First-principles data

[r2SCAN+rVV10] clean RuO₂(110) slab, etch step *OH + *OH → *O + H2O(g) (H2O forming from OH and a neighbouring OH; once the site has reacted with 2 HF), 1.18 nm² cell (remark: r2SCAN+rVV10's magnetism here may be an artefact): interatomic O-H distance in the activated complex (bond made by the reaction) = 1.30 Å, interatomic O-H distance in the activated complex (bond cleaved by the reaction) = 1.20 Å, r‡(O-Ru), shorter of two cleaved bonds = 2.06 Å, O-Ru distance at the transition state, a bond that the reaction breaks, longer of two = 3.05 Å, lower-bound estimate of the imaginary harmonic frequency at the transition state = 1443 cm-1
[transition-state theory on HSE06-D3(BJ)//r2SCAN+rVV10] otherwise H-covered GaN(0001)-2×2 with N adatoms, reaction OH* + H* → H2O(g) (recombinative desorption) at an adatom and the nearest rest atom (N-H and Ga-OH), 1.05 nm² cell (remark: r2SCAN+rVV10 missed its lab check on barriers; the products lie above the transition state; the saddle may be that of another motion): base-10 logarithm of the barrier-crossing rate constant in s⁻¹ at 700 °C = -0.9, base-10 logarithm of the barrier-crossing rate constant in s⁻¹ at 900 °C = 1.5, base-10 logarithm of the barrier-crossing rate constant in s⁻¹ at 1100 °C = 3.2
[PBEsol (partly with r2SCAN force constants) + T-matrix and Boltzmann transport] 3C-silicon carbide (F-43m, cubic), W_Si, neutral, 2 unpaired electrons, 1e20 defects/cm³ (remark: the same calculation in r2SCAN missed its lab check; leaves out scattering by the defect's spin or reorientation; from a small supercell, whose images affect the defect strongly; the force constants are rough; sensitive to a small gap between the defect's levels): lattice thermal conductivity (T = 300 K, boundary mean free path Λ_b = 20 nm) = 29.6 W/m·K, lattice thermal conductivity (T = 300 K, boundary mean free path Λ_b = 100 nm) = 65.0 W/m·K, lattice thermal conductivity (T = 300 K, boundary mean free path Λ_b = 1000 nm) = 102 W/m·K
[HSE06-D3(BJ)//r2SCAN+rVV10 with a CCSD(T) cluster correction] low-cristobalite SiO₂(101) carrying 4.9 single silanol (≡Si–OH) sites per nm², etch step (*O)SiF3 + HCl(g) + NH3(g) → *OH + NH3(g) + SiClF3(g) (HCl breaking the last Si-O back bond, with NH3 as the proton's relay; once the site has reacted with 2 HF), 1.63 nm² cell (remark: r2SCAN+rVV10 missed its lab check on barriers; a higher saddle may lie on the way; a proton is already shared or passed in the adsorbed state; the saddle covers only a later part of the step): barrier height ΔE‡ above the adsorbed pre-reaction complex = 1.66 eV
[r²SCAN] tungsten (Im-3m, cubic), ordered alloy formed by replacing 1 out of every 16 W atoms with Ti, neutral W15Ti cell of symmetry Pm-3m: average lattice parameter a referred to the host unit cell = 3.164 Å
[r²SCAN] indium nitride, Pdᵢ (remark: the spin is unsure; a lower state may be missing): number of singly occupied orbitals in the +1 charge state = 1, m_loc(Pd), q = +1, PAW-sphere projection = 0.32 μ_B
[HSE06+D3(BJ)//r2SCAN+rVV10] one Pd atom adsorbed on a monolayer of h-BN (remark: the same calculation in r2SCAN+rVV10 missed its lab check on metal adatoms): energy of adsorption from the free atom (negative for stable adsorption) = -0.973 eV
[rev-vdW-DF2//r2SCAN+rVV10] clean (100) facet of MgO, etch step COF2(g) → COF (on 1 Mg and 1 O) + F (on 2 Mg), with the surface's Mg-O parted (COF2 breaking its C-F bond), 1.41 nm² cell (remark: not checked against measurements; the product is barely a minimum): reaction energy from separated reactants to product = -0.66 eV